{"formula": "OH-terminated α-cristobalite SiO2(101) with 4.9 single Si-OH groups per nm²", "case": "band of the skeletal bend at C bonded to O and Ru (mixed with the skeletal bend at Ru bonded to six C and O; the highest in wavenumber of 3 such; 2 modes per cell) at the reacting site after the step Ru(chd)(CO)3 → Ru(chd)(CO)2* + CO (chd = 1,3-cyclohexadiene), 1.6 nm² surface cell", "xc": "r2SCAN+rVV10", "remark": "the product may have lower forms", "share of the named motion in the band [%]": 38}